First-principles data

compound & symmetry & method & result & experiment \\
\hline
F₃HSi & #12 & r2SCAN+D4 & D_calc 1.99 g cm⁻³; energy above the convex hull of competing phases 8 meV/atom & - \\
TiSnTe & P4/nmm & DFT (r2SCAN) & D_calc 7.24 g cm⁻³; cohesion energy 3.85 eV/atom; density of states at the Fermi energy 0.36 per eV per atom & - \\
Li3Sn & R-3m & DFT-PBE & D_calc 3.21 g cm⁻³; energy above the convex hull of competing phases 43 meV/atom; cohesion energy 2.35 eV/atom; density of states at the Fermi energy 0.30 per eV per atom & - \\
As₂CeCu & #129 & DFT-PBE & D_calc 7.43 g cm⁻³; energy above the convex hull of competing phases -40 meV/atom; cohesion energy 4.29 eV/atom; density of states at the Fermi energy 1.31 per eV per atom & - \\
Fe₃MoO₁₂Sr₄ & #8 & r2SCAN+U & D_calc 5.25 g cm⁻³; energy above the convex hull of competing phases 59 meV/atom & - \\
TaNbCo4In2 & R-3m & DFT (r2SCAN) & D_calc 10.65 g cm⁻³; energy above the convex hull of competing phases 0 meV/atom; cohesion energy 4.90 eV/atom; density of states at the Fermi energy 0.20 per eV per atom & - \\
BrFe₃Se₄ & #31 & r2SCAN+rVV10 & D_calc 4.73 g cm⁻³; cohesion energy 3.73 eV/atom & - \\
Sr2ZrGeO6 & P63/mmc & DFT (r2SCAN) & D_calc 5.55 g cm⁻³; cohesion energy 6.04 eV/atom & - \\
Fe₂O₄Zn & #160 & DFT-PBE & D_calc 5.27 g cm⁻³; energy above the convex hull of competing phases 62 meV/atom; cohesion energy 4.60 eV/atom & Fe2O4Zn (spinel, Fd-3m): density 5.4 g/cm³ (X-ray density) \\
Bi₈Mg₉ & #166 & r2SCAN+rVV10 & D_calc 6.52 g cm⁻³; cohesion energy 2.37 eV/atom; density of states at the Fermi energy 0.179 per eV per atom & - \\
alpha-O₄Sr₂V & - & DFT-PBE & D_calc 5.17 g cm⁻³; energy above the convex hull of competing phases 6 meV/atom; cohesion energy 5.77 eV/atom; density of states at the Fermi energy 0.32 per eV per atom & - \\
BiCdNa₃O₅ & #2 & DFT (r2SCAN) & D_calc 6.03 g cm⁻³; energy above the convex hull of competing phases 2 meV/atom; cohesion energy 3.57 eV/atom & - \\
O₃S & #9 & DFT (r2SCAN) & D_calc 2.39 g cm⁻³; energy above the convex hull of competing phases 17 meV/atom; cohesion energy 3.97 eV/atom & O3S (phase not stated): density 2.285 g/cm³ (195 K), cohesive energy 1480.8 kJ/mol (enthalpy of atomisation at 298.15 K) \\
AuIn₂ & #166 & DFT (r2SCAN) & D_calc 9.54 g cm⁻³; energy above the convex hull of competing phases 140 meV/atom; cohesion energy 2.91 eV/atom; density of states at the Fermi energy 0.27 per eV per atom & AuIn2 (Fm-3m): density 10.3 g/cm³ \\
As₄Cs₅V₂ & #23 & r2SCAN+rVV10 & D_calc 4.28 g cm⁻³; energy above the convex hull of competing phases 36 meV/atom; cohesion energy 2.95 eV/atom & - \\
ordered Ta₀.₅Nb₀.₅Ni₂ & #123 & DFT (r2SCAN) & D_calc 10.87 g cm⁻³; energy above the convex hull of competing phases 27 meV/atom; cohesion energy 5.77 eV/atom; density of states at the Fermi energy 0.43 per eV per atom & - \\